Calculated properties

Q: What does rev-vdW-DF2 give for InAlCdSeTe3 [P1, no. 1] (remark: doubtful: it includes the strain energy of another functional's geometry)?
A: The energy of mixing from CdAl2SeTe3 and CdIn2SeTe3 in the P1 structure is -2.975 meV/atom.